We ran rev-vdW-DF2 on an interstitial F atom in the subsurface layers of the Si/Ti-terminated TiSi(210) slab (axes b < c < a, the most weakly bound atom of an adsorbed layer of 10.3 F atoms/nm² (10 per cell), with the others left on the surface, most stable site 2.15 to 4.3 Å deep) and found that its magnitude of the largest host-atom displacement from all F in the simulation cell is 0.64 Å and its host deformation energy E_def (per cell, all F atoms combined) is 3.20 eV.
When subsurface F_i in Rh(100) (least strongly bound atom of the F adlayer (10.4 nm⁻², 6 per cell), lowest-energy site at a depth of up to 2.15 Å, other adatoms remaining on the surface) is calculated with rev-vdW-DF2 (remark: metastable, as a structure with another adatom moved lies lower), the magnitude of the largest host-atom displacement from all F in the simulation cell is 0.94 Å and the host deformation energy E_def (per cell, all F atoms combined) is 3.25 eV.
We ran rev-vdW-DF2 on the transition state for S penetration into the Ru(0001) surface (1.7 S/nm², most stable surface site ↔ most stable subsurface site at 2.15–4.3 Å depth) (remark: the saddle leads to a state with a displaced host atom) and found that its maximum host-atom displacement is 0.64 Å and its host strain energy E_strain is 3.91 eV.
When the saddle-point configuration for an inward Cl hop at the (Al,Ru)-terminated RuAl(110) surface (1.3 Cl/nm², most stable surface site ↔ most stable subsurface site at 2.15–4.3 Å depth) is calculated with rev-vdW-DF2 (remark: the saddle leads to a state with a displaced host atom), the maximum host-atom displacement is 2.04 Å and the host strain energy E_strain is 4.21 eV.
When the F adatom on Mo(111) (5 F adatoms per cell (9.7 nm⁻²), the most weakly bound one in its preferred site while the rest remain adsorbed) is calculated with rev-vdW-DF2, the magnitude of the largest host-atom displacement from all F in the simulation cell is 0.15 Å and the host deformation energy E_def (per cell, all F atoms combined) is 0.50 eV.
When the saddle-point configuration for an inward Cl hop at the Si-terminated NbSi2(10-12) surface (Cl coverage 1.0 atoms/nm², between the most stable subsurface sites at depths of up to 2.15 Å and 2.15–4.3 Å) is calculated with rev-vdW-DF2 (remark: the saddle leads to a state with a displaced host atom), the maximum host-atom displacement is 2.91 Å and the host strain energy E_strain is 6.14 eV.
When the transition state for diffusion of O into the N-terminated ε-TaN(10-11) surface (weakest-bound O_ads of 8 per cell (9.5 atoms nm⁻²), between its minimum-energy sites on the surface and in the first 2.15 Å below, coadsorbates staying on the surface) is calculated with rev-vdW-DF2 (remark: the layer reconstructs the surface, and other reconstructions may be lower; the highest saddle may be that of a move along the surface; the saddle leads to a state with a displaced host atom), the magnitude of the largest host-atom displacement from all O in the simulation cell is 1.61 Å and the host deformation energy E_def (per cell, all O atoms combined) is 14.70 eV.
We ran rev-vdW-DF2 on subsurface H_i in Pd(111) (15.1 H/nm² adlayer (9 per cell), weakest-bound atom placed in its most stable position 2.15 to 4.3 Å beneath the surface, all others adsorbed) and found that its magnitude of the largest host-atom displacement from all H in the simulation cell is 0.13 Å and its host deformation energy E_def (per cell, all H atoms combined) is 0.13 eV.
We ran rev-vdW-DF2 on Al-terminated γ-TiAl(110) with subsurface interstitial C (indices of the four-atom cell, 1.5 C atoms/nm², most stable site up to 2.15 Å deep) and found that its maximum host-atom displacement is 0.17 Å and its host strain energy E_strain is 0.15 eV.
We ran rev-vdW-DF2 on the saddle-point configuration for an inward H hop at the Si-terminated ZrSi2(021) surface (axes c < a < b, 1.6 H atoms/nm², between its most stable site on the surface and that up to 2.58 Å deep) and found that its maximum host-atom displacement is 0.28 Å and its host strain energy E_strain is 0.19 eV.
When atomic F on the Si-terminated hexagonal MoSi2(10-11) surface (4 F adatoms per cell (5.6 nm⁻²), the most weakly bound one in its preferred site while the rest remain adsorbed) is calculated with rev-vdW-DF2, the magnitude of the largest host-atom displacement from all F in the simulation cell is 0.92 Å and the host deformation energy E_def (per cell, all F atoms combined) is 1.07 eV.
We ran rev-vdW-DF2 on the saddle-point configuration for an inward N hop at the Al-terminated NiAl(100) surface (N coverage 1.5 atoms/nm², between the most stable surface site and the most stable subsurface site up to 2.15 Å deep) and found that its maximum host-atom displacement is 0.43 Å and its host strain energy E_strain is 0.90 eV.